Computed values

first transition state in the aqueous cleavage of the Ge-Ge bond of GeH(SiH3)2-GeH3 (a cluster model of SiGe) by water, 3 further explicit waters, in pure water, direct path with no adduct; at this point: Ge-O forms and Ge-Ge breaks by B3LYP-D4/C-PCM → Ge-Ge distance (bond to the leaving group) 3.049 Å, magnitude of the imaginary frequency 89 cm-1, Ge-O distance (forming bond) 2.015 Å, angle between the forming bond and the bond to the leaving group 77 degrees